Calculated properties

Mn2OSe (#122) | HSE06 | mean altermagnetic splitting in HSE06 0.086 eV
LiOsO2F2 (#109) | a study of an altermagnet's splitting in HSE06 (with r2SCAN's k-mesh correction) | mean altermagnetic splitting in HSE06 0.265 eV
KMoF4 (#15) | a study of an altermagnet's splitting in HSE06 (with r2SCAN's k-mesh correction) | mean altermagnetic splitting in HSE06 0.006 eV
KCr2H7 (Amm2) | a test of r2SCAN's magnetic order (no splitting calculated) | mean altermagnetic splitting in HSE06 0.000 eV
orthorhombic CaVO3 | a test of r2SCAN's magnetic order (no splitting calculated) | mean altermagnetic splitting in HSE06 0.000 eV
CaMn2Sb2 (#109) | a test of r2SCAN's magnetic order (no splitting calculated) | mean altermagnetic splitting in HSE06 0.000 eV
MgTi2O4 (#88) | a test of r2SCAN+U's magnetic order (no splitting calculated) | mean altermagnetic splitting in HSE06 0.000 eV
CuFeSe2 (#42) | a study of an altermagnet's splitting in HSE06 (with r2SCAN's k-mesh correction) | mean altermagnetic splitting in HSE06 0.069 eV
PbMnO3 (#62) | a test of r2SCAN+U's magnetic order (no splitting calculated) | mean altermagnetic splitting in HSE06 0.000 eV
Fe(OH)Cl (#36) | a test of r2SCAN's magnetic order (no splitting calculated) | mean altermagnetic splitting in HSE06 0.000 eV
TlFeBr3 (Pnma) | a study of an altermagnet's splitting in HSE06 (with r2SCAN+U+rVV10's k-mesh correction) | mean altermagnetic splitting in HSE06 0.006 eV
NbTcO4 (#109) | a study of an altermagnet's splitting in HSE06 (with r2SCAN's k-mesh correction) (remark: from a coarse k-mesh) | mean altermagnetic splitting in HSE06 0.138 eV
K2RuNbO6 (#74) | a study of an altermagnet's splitting in HSE06 (with PBEsol's k-mesh correction) (remark: from a coarse k-mesh) | mean altermagnetic splitting in HSE06 0.045 eV
Mg2Ni4PtO8 (I4/mmm) | a study of an altermagnet's splitting in HSE06 (with r2SCAN+U's k-mesh correction) | mean altermagnetic splitting in HSE06 0.070 eV
Cs2VO3 (#63) | a test of r2SCAN+U's magnetic order (no splitting calculated) | mean altermagnetic splitting in HSE06 0.000 eV
AcBiFe2O6 (#8) | a study of an altermagnet's splitting in HSE06 (with r2SCAN's k-mesh correction) (remark: from a coarse k-mesh) | mean altermagnetic splitting in HSE06 0.084 eV
Ba2Ni2O5 (C2) | a study of an altermagnet's splitting in HSE06 (with r2SCAN's k-mesh correction) (remark: from a coarse k-mesh) | mean altermagnetic splitting in HSE06 0.020 eV
NbMoSe2I2 (#44) | a test of r2SCAN+rVV10's magnetic order (no splitting calculated) | mean altermagnetic splitting in HSE06 0.000 eV
BaRuO2N (#74) | a test of r2SCAN's magnetic order (no splitting calculated) | mean altermagnetic splitting in HSE06 0.000 eV
Sr2MnInO5 (Ima2) | a test of r2SCAN+U's magnetic order (no splitting calculated) | mean altermagnetic splitting in HSE06 0.000 eV
CrVS3 (#163) | a test of r2SCAN's magnetic order (no splitting calculated) | mean altermagnetic splitting in HSE06 0.000 eV
thortveitite-type Mn2P2O7 | a test of r2SCAN+rVV10's magnetic order (no splitting calculated) | mean altermagnetic splitting in HSE06 0.000 eV
montroseite VO(OH) | a test of r2SCAN's magnetic order (no splitting calculated) | mean altermagnetic splitting in HSE06 0.000 eV
BeMnO2 (#122) | a study of an altermagnet's splitting in HSE06 (with PBE+U's k-mesh correction) | mean altermagnetic splitting in HSE06 0.013 eV
MgMnTe2 (#33) | a study of an altermagnet's splitting in HSE06 (with r2SCAN+rVV10's k-mesh correction) | mean altermagnetic splitting in HSE06 0.007 eV
K3NbH6 (#14) | a test of r2SCAN's magnetic order (no splitting calculated) | mean altermagnetic splitting in HSE06 0.000 eV
ZnMnO2 (#33) | a study of an altermagnet's splitting in HSE06 (with r2SCAN's k-mesh correction) | mean altermagnetic splitting in HSE06 0.013 eV
BaVRuH6 (Fdd2) | a test of r2SCAN's magnetic order (no splitting calculated) | mean altermagnetic splitting in HSE06 0.000 eV
NiMoO3 (R3c) | a test of r2SCAN+U's magnetic order (no splitting calculated) | mean altermagnetic splitting in HSE06 0.000 eV
NaMn2AsTe (#107) | a study of an altermagnet's splitting in HSE06 (with r2SCAN's k-mesh correction) | mean altermagnetic splitting in HSE06 0.255 eV
OsO2F (#9) | a study of an altermagnet's splitting in HSE06 (with r2SCAN+rVV10's k-mesh correction) | mean altermagnetic splitting in HSE06 0.097 eV
alpha-AgF2 (#61) | a study of an altermagnet's splitting in HSE06 (with r2SCAN's k-mesh correction) | mean altermagnetic splitting in HSE06 0.033 eV